DFT results

| Crystal | Symmetry | System | Functional | Remark | Defect formation energy [eV] | expt. |
|---|---|---|---|---|---|---|
| Bi2Sb4S2Te7 | P3m1 | neutral Sb vacancy (site 3 of 4), 45-atom cell, from the pure elements | rVV10 | - | 1.53 | - |
| CrPSe4 | P-1 | neutral Se vacancy (site 2 of 4), 36-atom cell, from the pure elements | rVV10 | - | 0.78 | - |
| PtPdIn | C2/m, no. 12 | neutral V_Pt (next to 6 In, 4 Pd and 2 Pt), relative to the pure elements, supercell of 36 atoms | BLYP | doubtful: it includes the strain energy of another functional's geometry | 0.26 | - |
| hexagonal LaBr₃ | P6₃/m, no. 176 | neutral Oᵢ, supercell size: 24 atoms, chemical potential limit: Br-rich | PBEsol | - | 0.07 | - |
| MgLa₂Pt₃Sn₄ | P4̄m2, no. 115 | neutral Mg_Sn (site 3 of 3), relative to the pure elements, supercell of 30 atoms | SevenNet-0 (machine-learned potential) | - | 0.73 | - |
| CaMg₂PBi | P3m1, no. 156 | neutral V_Bi, relative to the pure elements, supercell of 45 atoms | HSE06 | doubtful: it includes the strain energy of another functional's geometry | 2.70 | - |
| Mg₂V₂O₇ | C2/m, no. 12 | neutral Vac_O (2-fold site), relative to the pure elements, supercell of 33 atoms | HSE06 | - | 2.24 | - |
| Zr3TiC2Sn2 | P3m1 | neutral Zr vacancy (site 2 of 3), 32-atom cell, from the pure elements | HSE06 | doubtful: it includes the strain energy of another functional's geometry | 4.34 | - |
| MgPb₃Sn₂Se₆ | P3m1, no. 156 | neutral V_Sn (site 1 of 2), relative to the pure elements, supercell of 36 atoms | PBEsol | doubtful | 1.23 | - |
| Ti2Ta2Ge3Si5 | C2 | neutral Ti vacancy (next to 4 Ge, 6 Si and 4 Ta), 24-atom cell, from the pure elements | MS1 | doubtful: it includes the strain energy of another functional's geometry | 3.45 | - |
| Ta₂NbMo₃ | P4/mmm, no. 123 | neutral V_Ta, relative to the pure elements, supercell of 24 atoms | PET-OMAD-S (machine-learned potential) | - | 4.78 | - |
| ZrGaSe | P4/nmm, no. 129 | neutral Se_Ga, relative to the pure elements, supercell of 24 atoms | LDA | doubtful: it includes the strain energy of another functional's geometry | -1.38 | - |
| Na | Im-3m | neutral Na vacancy, 32-atom cell, from the pure elements | HSE06 | doubtful: it includes the strain energy of another functional's geometry | 0.35 | Na (bcc, Im-3m): vacancy formation energy 0.4 eV |
| CsRb₂YI₆ | R3, no. 146 | neutral V_Rb (site 1 of 2), relative to the pure elements, supercell of 30 atoms | SCAN+rVV10 | doubtful: it includes the strain energy of another functional's geometry | 4.32 | - |
| Hf2Se3Te | P2/m | neutral Te-on-Se antisite (site 3 of 3), 24-atom cell, from the pure elements | MACE-MPA-0+D3(BJ) (machine-learned potential) | - | 0.88 | - |
| Cd₆HgSe₇ | R3m, no. 160 | neutral Liᵢ, relative to the pure elements, supercell of 42 atoms | optB88-vdW | doubtful: it includes the strain energy of another functional's geometry | -0.83 | - |
| ScRh2NiB | P4/mmm | neutral Sc vacancy, 30-atom cell, from the pure elements | PET-MAD-S 1.6 (machine-learned potential) | - | 4.82 | - |
| In5NP2As2 | Cm | neutral As-on-P antisite (site 2 of 2), 30-atom cell, from the pure elements | r2SCAN | - | 0.01 | - |
| ordered Sn₀.₂₅Si₀.₇₅ | P3m1, no. 156 | neutral V_Si (site 5 of 9), supercell size: 48 atoms, chemical potential limit: Si-rich | PET-OMAD-S (machine-learned potential) | - | 1.40 | - |
| Zr3TiN4 | I4/mmm | neutral N vacancy (next to 1 Ti and 5 Zr), 32-atom cell, from the pure elements | r2SCAN | - | 3.53 | - |
| Pt₃In | C2/m, no. 12 | neutral V_Pt (site 1 of 3), supercell size: 32 atoms, chemical potential limit: In-rich | PBEsol | - | 0.42 | - |
| VSiSb | P4/nmm | neutral Si-on-Sb antisite, 24-atom cell, from the pure elements | HSE06 | doubtful: it includes the strain energy of another functional's geometry | 0.40 | - |
| L12 ScAl₃ | - | neutral V_Al, supercell size: 32 atoms, chemical potential limit: Sc-rich | PBEsol | - | 0.97 | - |
| BaZn₂Al | R3m, no. 160 | neutral Al_Zn (site 1 of 2), relative to the pure elements, supercell of 32 atoms | r2SCAN | - | 0.02 | - |
| SrGeN₂ | P2₁/c, no. 14 | neutral V_N (3-fold site), relative to the pure elements, supercell of 32 atoms | PBEsol | - | 2.19 | - |
| Cd₃S₂Te | P6₃mc, no. 186 | neutral Cd_Te, relative to the pure elements, supercell of 48 atoms | WC | doubtful: it includes the strain energy of another functional's geometry | 2.57 | - |
| LaCoAs₂ | P4/nmm, no. 129 | neutral V_La, relative to the pure elements, supercell of 32 atoms | r2SCAN+rVV10 | doubtful: it includes the strain energy of another functional's geometry | 4.53 | - |
| LaCrF₆ | Fm3̄m, no. 225 | neutral Cr_La, relative to the pure elements, supercell of 32 atoms | LDA | doubtful: it includes the strain energy of another functional's geometry | 9.63 | - |
| YCuF₆ | R3̄, no. 148 | neutral Oᵢ, relative to the pure elements, supercell of 32 atoms | PBEsol | - | 2.03 | - |
| V₇Ru | Im3̄m, no. 229 | neutral Ru_V (next to 2 Ru and 6 V), supercell size: 32 atoms, chemical potential limit: Ru-rich | HSE06 | doubtful: it includes the strain energy of another functional's geometry | -1.39 | - |
| InGaSeTe | P3m1, no. 156 | neutral V_Se (site 2 of 3), relative to the pure elements, supercell of 36 atoms | r2SCAN+D3(BJ) | - | 3.31 | - |
| Mg₃Pd₂Ag₃ | P6̄2m, no. 189 | neutral V_Ag, relative to the pure elements, supercell of 24 atoms | r2SCAN | - | 0.93 | - |